First-principles data

PbZrO4 in P-421m, (111) surface / r2SCAN+rVV10 / specific surface energy 1.33 J m⁻²
La2OSe2 in P2_1/c, (11-1)-oriented surface / r2SCAN+rVV10 / specific surface energy 0.81 J m⁻²
MgTe3Zn2 in Cc, (101)-oriented surface / DFT-r2SCAN / specific surface energy 0.33 J m⁻²
YMoN2 in P-1, (102) surface / DFT-r2SCAN (remark: perhaps lowered by a distortion) / specific surface energy 1.09 J m⁻²